With DFT (r2SCAN), we obtain for the (010) surface of V3GeC (space group Cmcm) (ending in half a plane of Ge over Ge and, on the other side, ending in half a plane of Ge over 2 V) an average surface formation energy of 2.37 J/m² and a half the trace of the mean surface stress tensor (tensile positive) of 2.7 N/m. With DFT (r2SCAN), we obtain for the (100) surface of UCr5P3 (space group P21/m) (ending in Cr over P and Cr) an isotropic part of the surface stress tensor (positive for tension) of 1.0 N/m. With DFT (r2SCAN), we obtain for the (100) surface of cubic ordered Ga0.875Al0.125As (space group F-43m) (terminated by a half-occupied layer of Ga over 4 As, from the bulk band edges) an ionization energy of 4.87 eV. With DD-RSH-CAM, we obtain for a substitutional F impurity at the Se site (F_Se) in monoclinic Zn3SeS2 (space group Cc) an ε(+/-) − Ev of 2.77 eV and an Ec − ε(+/-) of 0.88 eV. With r2SCAN+rVV10 with HSE06 band edges, we obtain for S on Si's site in Ac3Si2S8I (space group C2/c) (remark: further charges may be stable) a number of unpaired electrons (q = +2) of 0.00, a number of unpaired electrons (q = +1) of 1, a number of unpaired electrons (q = 0) of 0.00, a number of unpaired electrons (q = -1) of 1, a number of unpaired electrons (q = -2) of 0.00 and a number of unpaired electrons (q = -4) of 0.00. With hybrid DFT (HSE06), we obtain for a complex of an As-on-Ga antisite and a substitutional In impurity at the Ga site (As_Ga–In_Ga) in zinc-blende GaAs (space group F-43m) a complex binding energy (positive = bound) for Fermi level at the valence band maximum of 0.02 eV, a complex binding energy (positive = bound) for Fermi level in the middle of the gap of 0.00 eV, a complex binding energy (positive = bound) for Fermi level at the conduction band minimum of -0.01 eV and a complex binding energy (positive = bound) for neutral pair from neutral constituents of -0.01 eV. With DFT (r2SCAN), we obtain for the (011) surface of Y7Ru2Te2 (space group Imm2) (ending in Y over Y and Te) an average surface formation energy of 0.72 J/m² and a half the trace of the mean surface stress tensor (tensile positive) of 1.6 N/m. With DFT (r2SCAN), we obtain for the (010) surface of orthorhombic NaAl5Ti2O12 (space group Pbam) (terminated by a half-occupied layer of NaAl over O) a specific surface energy of 1.21 J/m². Calculations on the (101) surface of tetragonal Sr3Cu2Sc2O5S2 (space group I4/mmm) (terminated by S over Cu, from the bulk band edges) with DFT (r2SCAN) yield an ionization energy of 3.45 eV. With hybrid DFT (HSE06), we obtain for a substitutional Ti impurity at the Al site (Ti_Al) in tetragonal AlN (space group P42/mnm) an ε(+/0) − Ev of 3.35 eV, a donor ionization energy (+/0) of 1.86 eV, an acceptor ionization energy (0/-) of 5.01 eV and an Ec − ε(0/-) of 0.20 eV. With r2SCAN+rVV10, we obtain for the (010) surface of monoclinic C16H14CaN2O4 (space group C2/c) (terminated by 2 O over 2 H and 2 H, from the bulk band edges) an ionization energy of 6.54 eV. With DFT (r2SCAN), we obtain for the (210) surface of pyrite-type CuTe2 (terminated by 1.5 Te (out of 2 Te) over Cu) a work function φ of 4.99 eV.